First-principles data

* CoAl<sub>2</sub> [P-62m, No. 189]: r2SCAN+rVV10 density of states within about 0.2 eV of the Fermi level 0.324 states/eV per atom
* B1 hafnium(III) nitride, +1.8% shear strain between [110] and [001]: optB88-vdW (remark: without LO-TO splitting) highest zone-center phonon frequency 487 cm-1